Formula	Symmetry	Case	Method	Exfoliation energy (HSE06, no vdW correction) [meV/Å²]
Sb2Se2S	R-3m	scheme: MBD-FI, parts: layers	HSE06 without dispersion (on r2SCAN+rVV10's structures)	-1.0